B3LYP-D4/C-PCM gives the second transition state in the aqueous cleavage of the Zr-N bond of Zr(OH)3-NHZr(OH)3 (a cluster model of the oxidised surface of a nitride of Zr) by F⁻ (3 further explicit waters, etchant at 1 mol/L, a path on which the metal first binds the new group; at this point: Zr-N breaks) an internuclear distance of the scissile Zr–N bond to the leaving group of 3.271 Å and an imaginary frequency (absolute value) of 110 1/cm.